{"compound": "RhCo", "space_group": "R-3m", "method": "DFT-LDA", "remark": "not the ground state", "unit-cell edge length a [Å]": 2.579, "lattice parameter c [Å]": 12.27, "crystallographic density Dx [g/cm³]": 11.41, "average nearest-neighbour interatomic distance [Å]": 2.529}
{"compound": "monoclinic Cu6 S5 Se1", "space_group": "Cm", "method": "GGA-PBEsol", "unit-cell edge length a [Å]": 6.633, "b-axis lattice constant [Å]": 3.718, "lattice parameter c [Å]": 16.24, "crystallographic density Dx [g/cm³]": 5.144, "average nearest-neighbour interatomic distance [Å]": 2.206, "lattice angle β of the conventional cell [deg]": 90.23}
{"compound": "cubic perovskite PbSnO3", "system": "started as Pm-3m", "method": "GGA-PBE", "unit-cell edge length a [Å]": 4.124, "crystallographic density Dx [g/cm³]": 8.855, "average nearest-neighbour interatomic distance [Å]": 2.233, "shortest Pb–X distance (X any atom) [Å]": 2.916, "measured": "PbSnO3 (phase not stated): density 8.1 g/cm³"}
{"compound": "tetragonal Co1 Cu2 Ti1", "space_group": "P4mm", "system": "at 3 GPa", "method": "GGA-PBEsol", "unit-cell edge length a [Å]": 3.021, "lattice parameter c [Å]": 5.219, "crystallographic density Dx [g/cm³]": 8.154, "average nearest-neighbour interatomic distance [Å]": 2.437, "minimum first-shell distance around Cu [Å]": 2.440, "d_max from Cu to its first coordination shell [Å]": 3.021}
{"compound": "trigonal Al4 Ga1 In1 N6", "space_group": "P3m1", "method": "GGA-PBEsol", "unit-cell edge length a [Å]": 3.186, "lattice parameter c [Å]": 15.56, "crystallographic density Dx [g/cm³]": 4.571, "average nearest-neighbour interatomic distance [Å]": 1.914, "minimum first-shell distance around Al [Å]": 1.874, "d_max from Al to its first coordination shell [Å]": 1.928}
{"compound": "rhombohedral C1 Nb1 Si1 Ti1", "space_group": "R3m", "system": "at 6 GPa", "method": "GGA-PBE", "unit-cell edge length a [Å]": 3.046, "lattice parameter c [Å]": 19.77, "crystallographic density Dx [g/cm³]": 5.673, "average nearest-neighbour interatomic distance [Å]": 2.266, "mean bond length between the Nb site and its 3 nearest neighbours [Å]": 2.175}
{"compound": "monoclinic C1 N1 Nb2", "space_group": "Pm", "system": "-2% biaxial strain in the (100) plane", "method": "r²SCAN", "unit-cell edge length a [Å]": 6.391, "b-axis lattice constant [Å]": 3.084, "lattice parameter c [Å]": 8.755, "crystallographic density Dx [g/cm³]": 8.153, "average nearest-neighbour interatomic distance [Å]": 2.166, "d_max from Nb to its first coordination shell [Å]": 2.303}
{"compound": "monoclinic Al3 Ga1 Mg2 O8", "space_group": "Cm", "system": "+1.2% uniaxial strain along [010]", "method": "GGA-PBEsol", "unit-cell edge length a [Å]": 16.85, "b-axis lattice constant [Å]": 3.150, "lattice parameter c [Å]": 5.356, "crystallographic density Dx [g/cm³]": 3.846, "average nearest-neighbour interatomic distance [Å]": 1.904, "minimum first-shell distance around O [Å]": 1.761}